Q: What does optB88-vdW//rev-vdW-DF2 give for Al(CH3CH(CH2)CH3)(acac)_ads → Al(CH3CH(CH2)CH3)_ads + acac_ads on a RuAl(110) slab with a mixed Al/Ru surface layer (acac: acetylacetonate) (remark: the same calculation in rev-vdW-DF2 missed its lab check; DFT didn't follow the whole path)?
A: The activation energy from the adsorbed reactant is 0.85 eV.

Task: estimate the RPBE//rev-vdW-DF2 result for the reaction Rh(Me-amd)(CO)2* → Rh(CO)2* + Me-amd* on Rh(111) precovered with 10.2 H per nm² (1.57 nm² cell, Me-amd: N,N'-dimethylacetamidinate) (remark: the barrier may be far too high, as the path may not begin at the reactant's lowest pose; DFT didn't follow the whole path).
Answer: transition-state energy relative to the gas-phase reactant -0.11 eV and change in transition-state energy from the clean surface, with both energies relative to the gas 0.48 eV

Task: estimate the HISS result for O-vacancy defect near the interface between HfSiO4 and Si(001) (in a-HfSiO4, 0.8 Å from the Si(001)/HfSiO4 interface (top Si face, interface 1), site bonded to 2 Si) (remark: one site in one model; a metastable level in HSE06; a nearby site is lower; a lower state of another sort isn't counted; a lower structure may be missing; the same calculation in HSE06 missed its lab check).
Answer: thermodynamic charge-state transition energy (+2/+1) from the top of the silicon valence band 0.05 eV

Task: estimate the harmonic transition-state theory on r²SCAN+rVV10//rev-vdW-DF2 result for the reaction Ir(C2H4)2(Cp)* → Ir(cyclo[CCHCHCHCH])(C2H4)2* + H* on Ir(211) precovered with 1.6 (Cp) per nm² (A = 1.82 nm²) (remark: the same calculation in rev-vdW-DF2 missed its lab check on clean surfaces' barriers; may be too fast, as any rise to the separated fragments isn't counted).
Answer: log10 of the reactive sticking probability at 300 °C, assuming no blocking by the layer 0.0

Q: What does PBEsol on HSE06 geometries give for a nearest-neighbor Ta_Hf–Mg_Hf pair in baddeleyite-type HfO2 (defect charge -2, electron spin 1/2, point symmetry ~C1)?
A: The N↑ − N↓ summed over all Hf atoms is 0.17 electrons, the N↑ − N↓ summed over all Mg atoms is 0.00 electrons, the N↑ − N↓ summed over all O atoms is 0.29 electrons and the N↑ − N↓ summed over all Ta atoms is 0.53 electrons.

Task: estimate the ωB97M-V/SMD//B3LYP-D4 result for the reaction in which peracetic acid oxidizes the Si–Ge bond of the SiGe model cluster Si(GeH3)(OH)F–GeH3 in water (3 extra explicit H2O, [etchant] = 1 M, multistep oxidation pathway) (remark: this method missed its lab check; ωB97M-V's barriers for Ge and SiGe are far above those from measured etch rates).
Answer: overall free-energy barrier ΔG‡ (25 °C, largest climb from the reactants or any earlier minimum) 65.6 kJ mol⁻¹, log10(k_Eyring/s⁻¹) per bond at 25 °C with 1 mol/L etchant 1.3 and log k2 (Eyring, per bond, k2 in M⁻¹ s⁻¹, 25 °C, infinite dilution) 1.3

Q: What does HSE06 give for Si on Hf's site near the interface of monoclinic HfO2(001) on amorphous SiO2 (0.4 Å into monoclinic HfO2 from interface 2, site bonded to 7 O) (remark: one site in one model; this method missed its lab check)?
A: The isotropic HFCC (17O) of the atom with the largest spin population, charge state +1 is -45.1 MHz.

Q: What does r²SCAN with semicore states give for an O atom (bonded to 2 In and 2 Zn at 2.00 to 2.14 Å) in amorphous In-Ga-Zn oxide (In:Ga:Zn = 2:1:3) (defect-free, quenched sample 7) (remark: such values missed their lab check; a learned potential made the glass; the sign means little, as η is near 1)?
A: The C_Q (e²qQ/h) of ¹⁷O is 2.90 MHz.